Simulation summary

crystal; case; functional; remark; bond length averaged over the stretching bonds [angstrom]
SiO2(101) (α-cristobalite, 4.9 single silanols/nm²); "band of the Si-O stretch of OH bonded to Si (mixed with the bend of OH bonded to Si; motion of the slab's own bonds; the lower in wavenumber of 2 such; 2 modes per cell) at the reacting site after the step O-H* + HfCp2Me2 → O-Hf(C5H5)2Me* + CH4, in-plane cell area of 1.6 nm²"; PBEsol; the product may have lower forms; 1.632
clean Ru(0001) surface; "band of the C-C stretch of CH bonded to two C and Ru (mixed with the bend of CH bonded to two C and Ru; the 4th highest in wavenumber of 4 such; one mode per cell) at the reacting site after the step C5H5* → C5H4* + H* (earlier: Cp is adsorbed alone), in-plane cell area of 1.0 nm²"; rev-vdW-DF2; the product may have lower forms; 1.478